Simulation summary

We ran DFT-PBEsol on Si₃C₂ in Cm ((001) plane strained biaxially by +1.6%) and found that its density of states within about 0.2 eV of the Fermi level is 0.157 states/eV per atom, its energy relative to the unstrained cell is 5.080 meV/atom and its mean in-plane stress, positive in tension is 4.239 GPa.